formula; space group; functional; remark; result
AlB3N4; Pmm2; GFN1-xTB (tight binding); doubtful: it relaxed to a cell whose proportions differ from the given one's by over 8%; calculated E_gap 0.64 eV
YLiTi2O6; Pmn21; r2SCAN meta-GGA; -; hole eff. mass (directional harmonic avg.) 1.764 mₑ